First-principles data

the reaction Ti(C6H6)2* → Ti(C6H6)* + C6H6* on Si-terminated C54-TiSi2(111) precovered with 1.7 C6H6 per nm², 1.82 nm² cell
functional: optB88-vdW//rev-vdW-DF2
remark: the same calculation in rev-vdW-DF2 missed its lab check on clean surfaces' barriers; the path may rise further; any barrier to entering the layer is left out; only an estimate, as no saddle converged
apparent activation energy relative to the gas-phase reactant: -0.62 eV

sublimation Hf2(C8H14NO2)2(OiPr)6(s) → Hf2(C8H14NO2)2(OiPr)6(g) (C8H14NO2 has SMILES COCCN=C(C)C=C(C)[O-]), molecular crystal, space group P-1, 1 formula unit per primitive cell, hypothetical packing copied from the Zr analogue
functional: rev-vdW-DF2
remark: this method missed its lab check on differences between like compounds; probably too high, as the crystal has no thermal expansion or disorder
ΔS_sub(298 K, 1 bar): 330 J/(mol K)

amorphous SiO2 with 1.4 free OH per nm², one impact of a neutral 50 eV Ar atom, incident at 30° from the normal, on a line that passes 1.65 Å from O 0.6 Å below the top and 1.90 Å from Si 1.2 Å below the top, slab at 0 K, depths below the host's highest atom, negative above it
functional: r2SCAN molecular dynamics
remark: one trajectory, not a mean; a learned potential made the glass
slab kinetic energy at 348.5 fs: 12.24 eV
slab kinetic energy at 389 fs: 9.71 eV

InGaZnO4 (space group P2/m), Os on Ga's site, Ga and Zn ordered in rows, charge 0, spin 3/2, about Cs symmetry, nucleus: Os with 5 O at 1.95 to 2.22 Å, part of the defect and with the most spin
functional: r2SCAN on HSE06 geometries
net spin within the atom's Voronoi cell: 2.122 electrons

the gas-phase dissociative electron attachment e⁻ + MgCpPh → MgCp + Ph⁻
functional: ωB97M-V//ωB97X-D3(BJ)
remark: not checked against measurements
thermochemical threshold at 0 K: 2.15 eV

SiH3 on NiSi2(111) with Si termination and an Cl precoverage of 8.7 per nm², 1.15 nm² cell
functional: rev-vdW-DF2
remark: the surface itself rearranges; the layer rearranges into a higher form than its reference, and a lower one may exist; an adsorbed state may be short-lived
Bader charge on the adsorbate (net): 0.28 e
work function change upon adsorption, ΔΦ: -0.25 eV
highest-frequency harmonic mode of the adsorbate: 2212 cm^-1

solid Gd(thd)3(C7H10N2) (C7H10N2 has SMILES CN(C)c1ccncc1), molecular crystal, space group P21, 2 formula units per primitive cell, hypothetical packing copied from the Tb analogue
functional: rev-vdW-DF2
ρ: 1.336 g/cc
unique-axis cell parameter: 18.763 Å

zinc-blende GaP (space group #216), Mg_Ga–O_P complex, charge -1, spin 1/2, about Cs symmetry, nucleus: O with 2 Ga at 1.94 Å and 1 Mg at 2.00 Å, part of the defect, 2.89 Å from the atom with the most spin
functional: HSE06
smallest-magnitude principal value of the ¹⁷O hyperfine tensor: -119 MHz
oxygen-17 hyperfine interaction tensor eigenvalue with the middle absolute value: -119 MHz
principal component of A(¹⁷O) with the largest absolute value: -145 MHz
core correction A1c to the ¹⁷O Fermi-contact hyperfine coupling: 4.46 MHz

In on Hf's site near the interface of amorphous HfO2 on amorphous In2O3, 5.4 Å into the amorphous HfO2 from interface 1, at a site bonded to 7 O
functional: TASK
remark: one site in one model; shallow levels aren't counted; includes a wider rearrangement of the stack
equilibrium charge state for EF = E_VBM of a-In2O3: 1 e
q(EF = E_CBM), a-In2O3: -1 e

lone Nb adatom on an octahedrally coordinated (1T) SnS2 monolayer
functional: rev-vdW-DF2
remark: the same calculation in r2SCAN+rVV10 missed its lab check on barriers
lowest hopping diffusion barrier: 0.811 eV

single interstitial Ge atom in a-Ru70Ta30, relaxed from the largest voids, mean over sites
functional: r²SCAN
remark: a learned potential made the glass
atoms-in-molecules (AIM) charge on Ge at the saddle of the easiest diffusion jump: -0.11 e
V_Bader(Ge) at the lowest-barrier saddle point: 14.0 Å^3
magnetic moment of Ge at the saddle point of the lowest-barrier hop: 0 μ_B
closest-atom distance from Ge at the transition state of the lowest-barrier diffusion hop: 2.37 Å

single Sc atom on freestanding monolayer 1H-MoTe2 with an O_Te substitutional defect in the upper face
functional: rev-vdW-DF2 on r2SCAN+rVV10 geometries
remark: not checked against measurements; a trap on the path costs more to leave; from below, a trap on the path costs more to leave; the highest hop lies on one face, not in the crossing
Eb(top→bottom) through the sheet, referenced to the landing site: 1.98 eV
energy barrier for penetration through the sheet from below, measured from the landing site: 0.26 eV

the reaction SiI2* → SiI* + I* on Co/Si-terminated CoSi2(110)
functional: harmonic transition-state theory on rev-vdW-DF2
remark: this method missed its lab check on barriers
log10(k_rev/s⁻¹) at 300 °C, per site at unit coverages: 5.3
log10 of the reactive sticking coefficient at 300 °C: 0.0

a single Cu adatom at a B step (with a triangular microfacet) of Mg(0001)
functional: transition-state theory on r2SCAN+rVV10
remark: this method missed its lab check on barriers; the adatom is metastable, as it's lower once it enters or rearranges the surface
per-path rate constant for interlayer hopping down the step at 25 °C: 390000 s⁻¹
per-path rate constant for interlayer hopping down the step at 100 °C: 9.1e+06 s⁻¹
per-path rate constant for interlayer hopping down the step at 250 °C: 3.3e+08 s⁻¹
per-path rate constant for interlayer hopping down the step at 400 °C: 2.4e+09 s⁻¹

Sn_W substitutional defect in amorphous W50Si20N30, mean over sites
functional: r²SCAN
remark: a learned potential made the glass
QTAIM charge of Sn: 0.74 e
V_Bader(Sn): 16.5 Å^3
magnetic moment per Sn atom: 0 μ_B
nearest-neighbor distance of Sn: 2.20 Å

chd adsorbed on Rh(111) precovered with 1.3 hfac per nm², 1.57 nm² cell, chd: 1,3-cyclohexadiene, hfac: hexafluoroacetylacetonate
functional: rev-vdW-DF2
remark: this method missed its lab check on clean surfaces; the clean surface's cell may differ in width
coverage-induced change in adsorption energy from the clean surface (positive if weaker): -0.23 eV

aqueous-phase TS1 for cleavage of the Sn-O bond of the SnO2 cluster model Sn(OH)F2-OSn(OH)3 by H2O2, with the O-O bond of H2O2 conserved, 3 further explicit waters, etchant at 1 mol/L, a path on which the metal first binds the new group; at this point: Sn-O forms
functional: ωB97M-V/SMD//B3LYP-D4
Sn-O Wiberg bond order (bond to the leaving group): 0.45
IAO charge on the central Sn atom: 2.07 e
net atomic charge of the leaving O from IAO population analysis: -0.85 e
Sn-O Wiberg bond order (forming bond): 0.04

hafnon (HfSiO4), B_Si–P_Si complex, in its lowest form at each charge
functional: HSE06
remark: the supercell may bias an open shell's anisotropy; not checked against measurements
formation enthalpy change ΔHf of the defect (q = +1, EF = E_VBM) at -1.5% hydrostatic volumetric strain: -165 meV
formation enthalpy change ΔHf of the defect (q = +1, EF = E_VBM) at +1.5% hydrostatic volumetric strain: 153 meV
ΔE_form (-2% biaxial strain, (001) plane, q = +1, EF at VBM): -133 meV
ΔE_form (+2% biaxial strain, (001) plane, q = +1, EF at VBM): 31 meV
change in defect formation energy at -1% strain under uniaxial stress along [100] for charge state +1, most favorable orientation, Fermi level at the VBM: -56 meV
change in defect formation energy at +1% strain under uniaxial stress along [100] for charge state +1, most favorable orientation, Fermi level at the VBM: -18 meV

hydroxylated rutile SnO2(110), with 4.7 terminal OH and 4.7 bridging OH per nm², C atom (in CH4GaO; bonded to 3 H and Ga) of the adsorbed product of the step O-GaMe2* + H2O → O-GaMe(OH)* + CH4 (earlier: GaMe3 binds at O-H and loses Me as CH4), coverage 0.78 per nm²
functional: PBEsol ΔSCF on r2SCAN+rVV10 geometries
remark: not checked against measurements; the product may have lower forms
chemical shift ΔEb of the C 1s core level relative to C with 3 H and one Ga as bonded neighbours in an isolated Ga(CH3)3 molecule: -0.32 eV

the reaction SiHI2* → SiHI* + I* on Si-terminated TiSi(210) (axes b < c < a)
functional: r2SCAN+rVV10//rev-vdW-DF2
remark: the same calculation in rev-vdW-DF2 missed its lab check; a bond is so stretched that an adsorbate may be little more than its pieces; no saddle, as the path falls straight to the products
proposed-path barrier height above the adsorbed initial state: 0.03 eV

TaF5 adsorbed on bare monoclinic ZrO2(-111), coverage 0.75 per nm², intact
functional: RPBE-D3//r2SCAN+rVV10
remark: not checked against measurements; counts from the monomer, though the vapour can be largely dimers
adsorption energy E_ads (negative = exothermic): -2.56 eV

amorphous indium gallium zinc oxide with an atomic ratio of In:Ga:Zn = 1:3:6, O atom (bonded to 1 Ga and 3 Zn; 3.14 Å from the defect) at interstitial H (charge -1; as H on metal; nearest metals Zn at 1.6 Å, Zn at 1.8 Å, Zn at 2.6 Å, Ga at 2.9 Å and Ga at 3.4 Å)
functional: r²SCAN
remark: not checked against measurements; a learned potential made the glass; usually not the lowest form at this charge; includes a lasting rearrangement of the glass; without the cell's charged background, about 0.2 eV higher per unit of positive charge; with the core hole its sign may differ
O 1s BE shift (initial state only) vs. mean O BE of the defect-free film: 0.62 eV
initial-state O 1s core-level shift (CLS) from the same atom's binding energy in the pristine structure: 0.23 eV

As-site-doped AlAs (F-43m) with 3.4×10²⁰ C atoms per cm³ (1.56% of that sublattice), periodic array of neutral dopants, at the undoped r2SCAN lattice, no spin-orbit coupling
functional: r²SCAN
remark: not checked against measurements
ΔE of the lowest split CBM level (doped minus undoped): -0.001 eV
unfolded spectral weight of the lowest component of the split conduction band minimum: 66 %
doping-induced shift of the second-lowest level of the split conduction band edge: 0.055 eV
spectral weight of the second-lowest level of the split conduction band edge: 33 %

CdI2-type HfS2, Bi_S center, in the growth that favours it most, with chemical potentials relative to the elements of 0 eV for Bi and -1.85 eV for S
functional: r2SCAN+rVV10 with HSE06 band edges
remark: not converged with the cell's size; an unsure finite-size correction; not checked against measurements
energy of formation for net charge +5 with the electron chemical potential at the VBM: -1.66 eV

the reaction Mo((CH3)3CN)2(N(CH3)2)2* → Mo((CH3)3CN)(N(CH3)2)2* + (CH3)3CN* on Mo(321) precovered with 5.4 CO per nm², 1.67 nm² cell
functional: RPBE//rev-vdW-DF2
remark: the barrier may be far too high, as the path may not begin at the reactant's lowest pose; the layer rearranges into a higher form than its reference, and a lower one may exist; the clean surface's value is doubtful
ETS(covered) − ETS(clean), both relative to the gas phase: 2.57 eV

surface reaction Ta(NH)F5(a) → Ta(NH)F4(a) + F(a) on the N termination of ε-TaN(10-11)
functional: harmonic transition-state theory on rev-vdW-DF2
remark: this method missed its lab check on barriers
200 °C forward rate constant, log10(k/s⁻¹): 12.1
300 °C forward rate constant, log10(k/s⁻¹): 12.3
400 °C forward rate constant, log10(k/s⁻¹): 12.3
log10(k_rev/s⁻¹) at 300 °C, per site at unit coverages: 1.0

clean NiSi(010) slab (Miller indices referred to the Pnma cell with b shortest), N atom (bonded to 2 C and Ta; N-C 1.45 Å, N-Ta 1.94 Å; one of 2 alike) of intact adsorbed Ta(NMe2)5, coverage 0.44 per nm²
functional: r2SCAN+rVV10
remark: the thin slab distorts; the surface is metastable, as it has a lower form; at best metastable, as a reacted form is lower
height z (z = 0 at the top heavy atom of the adsorbate-free surface): 4.1 Å

rock-salt MgO, Ga_Mg–Ti_Mg complex, charge -1, spin 1, about C2v symmetry, nucleus: O with 5 Mg at 2.08 to 2.12 Å and 1 Ti at 2.28 Å, 2.28 Å from the atom with the most spin, mean of 2 alike
functional: r2SCAN on HSE06 geometries
¹⁷O quadrupolar coupling constant CQ: -0.47 MHz
net spin within the atom's Voronoi cell: 0.020 electrons

Zn replacing Al near the interface of an amorphous Al2O3 layer on amorphous In3GaZn2O8, 2.3 Å into the amorphous Al2O3 from interface 2, at a site bonded to 4 O
functional: TASK
remark: one site in one model; shallow levels aren't counted
stable charge state across the a-In3GaZn2O8 band gap: -1 e

Sc(Me-amd)Cp2 adsorbed on Sc/Si-terminated ScSi(010) (axes c < a < b), Me-amd: N,N'-dimethylacetamidinate
functional: rev-vdW-DF2
remark: this method missed its lab check on binding energies; an adsorbate's ring lies on the surface, and has nearly left its metal; some starts fell apart, so it may be short-lived
harmonic Gibbs free energy of adsorption at 10 Pa and 200 °C: -0.89 eV
harmonic Gibbs free energy of adsorption at 10 Pa and 300 °C: -0.52 eV
harmonic Gibbs free energy of adsorption at 10 Pa and 400 °C: -0.16 eV

single B atom inserted into amorphous TiSi, in one cell, at the most stable site, with nearby atoms Si 2.00, Si 2.04, Si 2.04, Ti 2.34, Ti 2.47, Ti 2.49, Ti 2.54, Ti 2.60, Ti 2.74 Å away
functional: r²SCAN
remark: a learned potential made the glass
lowest of the three normal-mode frequencies of boron in a rigid host: 352 cm^-1
median of the three boron vibration frequencies in the frozen-host approximation: 600 cm^-1
vibrational frequency ν_max of B (highest of 3 modes, fixed host): 643 cm^-1

ordered Ga0.75Al0.25P (space group #215), Nb_Al center, an ordered alloy
functional: r²SCAN
remark: this charge state isn't settled
net atomic charge of Nb from Bader analysis, defect charge state -1: 1.23 e